Calculated properties

the RPA on formation and cohesion (on r2SCAN's orbitals) run on HfMoP (P-62m) finished: cohesive energy in the random-phase approximation = 6.33 eV atom⁻¹, formation energy E_f at the RPA level = -0.982 eV atom⁻¹
the RPA on formation and cohesion (on r2SCAN's orbitals) run on inverse Heusler Fe2CoAl finished: cohesive energy in the random-phase approximation = 4.18 eV atom⁻¹
the RPA on formation and cohesion (on r2SCAN's orbitals) run on B1 lead selenide finished: cohesive energy in the random-phase approximation = 3.32 eV atom⁻¹, formation energy E_f at the RPA level = -0.63 eV atom⁻¹; vs measured: cohesive energy 523 kJ/mol, or 2.71 eV per atom (heats of formation), formation enthalpy -100.3 kJ/mol (single crystal, from cell data at 490-600 K, recalculated to 298.15 K, electrochemical cell)
the RPA on formation and cohesion (on r2SCAN's orbitals) run on Hf2O (Pnnm) finished: cohesive energy in the random-phase approximation = 6.87 eV atom⁻¹, formation energy E_f at the RPA level = -1.83 eV atom⁻¹
the RPA on formation and cohesion (on r2SCAN's orbitals) run on Sb2TeSe2 (R3m) finished: cohesive energy in the random-phase approximation = 2.70 eV atom⁻¹, formation energy E_f at the RPA level = -0.21 eV atom⁻¹
the RPA on formation and cohesion (on r2SCAN's orbitals) run on Hf2ZrN4 (Cmcm) finished: cohesive energy in the random-phase approximation = 7.11 eV atom⁻¹
the RPA on formation and cohesion (on r2SCAN's orbitals) run on RhSn (Pnma) finished: cohesive energy in the random-phase approximation = 5.01 eV atom⁻¹
the RPA on formation and cohesion (on r2SCAN's orbitals) run on NiAs-type nickel bismuthide finished: cohesive energy in the random-phase approximation = 3.44 eV atom⁻¹, formation energy E_f at the RPA level = -0.052 eV atom⁻¹; vs measured: formation enthalpy -7.8 kJ/mol, or -0.0404 eV/atom
the RPA on formation and cohesion (on r2SCAN's orbitals) run on InAl(BO3)2 (R-3) finished: cohesive energy in the random-phase approximation = 5.84 eV atom⁻¹
the RPA on formation and cohesion (on r2SCAN's orbitals) run on CaSb4Te7 (P-3m1) finished: cohesive energy in the random-phase approximation = 2.70 eV atom⁻¹, formation energy E_f at the RPA level = -0.36 eV atom⁻¹
the RPA on formation and cohesion (on r2SCAN's orbitals) run on SrIBr2 (C2/m) finished: cohesive energy in the random-phase approximation = 3.04 eV atom⁻¹, formation energy E_f at the RPA level = -1.78 eV atom⁻¹
the RPA on formation and cohesion (on r2SCAN's orbitals) run on Ba2HfO4 (I4/mmm) finished: cohesive energy in the random-phase approximation = 6.27 eV atom⁻¹, formation energy E_f at the RPA level = -3.45 eV atom⁻¹